Computed values

IrNi in #123, lattice parameters set to IrRh values; r²SCAN+rVV10; magnetization M 0.9 μB per atom
ordered Sn0.2Ge0.8 in #74, (100) in-plane biaxial strain of -1.2%; GGA-PBEsol; DOS near E_F (about ±0.2 eV) 0.056 states/eV per atom; ΔE vs. the undeformed cell 2.678 meV/atom; mean in-plane stress σ_∥ (positive = tensile) -1.441 GPa